According to ωB97X-D3(BJ), gaseous Nb(NH2NH)(CH3)2Cl2 has a μ of 6.80 D. At the ωB97X-D3(BJ) level, gaseous Ti(C2H5)2Cl2 shows a μ of 2.42 D. According to ωB97X-D3(BJ), gaseous W(CH3)3F3 has a μ of 2.46 D. At the ωB97X-D3(BJ) level, gaseous MoH(GeH3)Cp2 shows a μ of 3.70 D.